Crystal	Space group	System	Functional	A_iso(¹³C) [MHz]	b(¹³C) (where A∥ = a + 2b) [MHz]	Spin-up minus spin-down electron count in the atom's Voronoi cell [electrons]
3C-SiC	F-43m	complex of a missing silicon atom and an oxygen-on-carbon substitution, 3C polytype, charge -1, spin 1/2, about Cs symmetry, nucleus: C with 3 Si at 1.83 Å, with the most spin	DD-PBE0 on HSE06 geometries	120	55.1	0.627
C	Fd-3m	nitrogen at a substitutional site, charge 0, spin 1/2, about C3v symmetry, nucleus: C with 4 C at 1.53 to 1.55 Å, 2.35 Å from the atom with the most spin, mean of 3 alike	PBEsol on HSE06 geometries	33.9	2.68	0.028